Simulation summary

## cubic TaN(100)/tetragonal BaHfN₂(001) interface
r2SCAN+rVV10 with HSE06 band edges results
remark: this method failed a lab check: a barrier's change between two metals on one substrate
electron injection barrier: 1.42 eV
hole injection barrier: 0.722 eV

## rutile IrO₂(100) covered by bcc Na(110), coincidence cell 2
r2SCAN+rVV10 results
work of separation per unit area: 2.78 J m-2
minimum interfacial distance: 2.21 Å
contact potential difference Φ(Na) − Φ(IrO₂): -3.27 eV